La₃IrPt₂ [C2/m, No. 12] by r²SCAN -> plasma energy 4.23 eV, Fermi-surface rms average of vF 5.74 ×10⁵ m/s, bulk resistivity × electron mean free path 16.9 ×10⁻¹⁶ Ω m², minimum plasma energy ħω_p 3.40 eV, max. plasma freq. 5.47 eV, resistivity–mean free path product along the best axis 10.8 ×10⁻¹⁶ Ω m²
Hg₄GeS₆ [Cc, No. 9] by r²SCAN+rVV10 -> me* 0.12 m_e
C₄H₇ONICl [P-1, No. 2] by r²SCAN+rVV10 -> C 2p orbital occupancy per atom 2.7, occupied C 2p band center relative to the valence band maximum -5.29 eV, H 1s orbital occupancy per atom 0.7, occupied H 1s band center relative to the valence band maximum -5.21 eV, O 2p orbital occupancy per atom 4.6, occupied O 2p band center relative to the valence band maximum -3.86 eV
TiMo₃Mn₂B₄ [Amm2, No. 38] by r²SCAN (remark: metallic, and in good metals electrons carry most of the heat) -> bulk/shear modulus ratio 1.35, longitudinal sound velocity 8.07 km/s, transverse speed of sound 4.93 km/s, average elastic wave velocity vm 5.44 km/s, θD 736 K, minimum lattice thermal conductivity 2.1 W/mK
orthorhombic Sb2Se3 [Pnma] by r²SCAN+rVV10 -> b-axis electron effective mass 0.11 m_e, effective mass of electrons along the crystallographic a axis 0.22 m_e, effective electron mass in the c direction 0.30 m_e; vs measured: electron mass = 2.2 m_e
GaSn₄ [C2/m, No. 12] by r²SCAN -> ε1 at 633 nm -43, optical dielectric constant (imaginary part, 633 nm) 23
AuCrO₄ [P2₁/m, No. 11] by HSE -> computed smallest direct band-gap energy Eg,dir 1.09 eV, computed band-gap energy (incl. SOC) 1.08 eV
Pb2Bi2S5 [P-3m1] by r²SCAN+rVV10 -> electron DOS mass mde 0.57 m_e, effective DOS Nc (T = 300 K) 1.1e+19 cm^-3, energy separation between the two lowest conduction bands 0.47 eV, mh 0.74 m_e, hole density-of-states effective mass 1.3 m_e, effective density of states for holes at room temperature 3.6e+19 cm^-3